crystal	symmetry	functional	magnetization M [Bohr magnetons per atom]
AsCsSe2	#14	r²SCAN+rVV10	0.00